KGeB3 (space group No. 166)
functional: r2SCAN meta-GGA
Debye velocity v_D: 5.10 km/s
fastest elastic wave speed in any crystal direction: 8.22 km/s
slowest speed of sound in any crystal direction: 4.16 km/s
polycrystalline acoustic impedance: 26.4 MRayl
Cahill's glass limit of the phonon thermal conductivity at 300 K: 1.30 W/(m K)

beryllium silicon nitride (space group No. 115)
functional: r2SCAN meta-GGA
Debye velocity v_D: 8.39 km/s
fastest elastic wave speed in any crystal direction: 13.58 km/s
slowest speed of sound in any crystal direction: 6.18 km/s
polycrystalline acoustic impedance: 40.6 MRayl
Cahill's glass limit of the phonon thermal conductivity at 300 K: 1.84 W/(m K)

MoHfTe2SeS (space group No. 164)
functional: rev-vdW-DF2
remark: metallic, and in good metals electrons carry most of the heat
Debye velocity v_D: 1.84 km/s
fastest elastic wave speed in any crystal direction: 4.13 km/s
slowest speed of sound in any crystal direction: 1.26 km/s
polycrystalline acoustic impedance: 22.4 MRayl
Cahill's glass limit of the phonon thermal conductivity at 300 K: 0.43 W/(m K)

Nd2PdPtO5 (space group P41)
functional: r2SCAN meta-GGA
Debye velocity v_D: 2.88 km/s
fastest elastic wave speed in any crystal direction: 5.77 km/s
slowest speed of sound in any crystal direction: 2.13 km/s
polycrystalline acoustic impedance: 46.6 MRayl
Cahill's glass limit of the phonon thermal conductivity at 300 K: 0.90 W/(m K)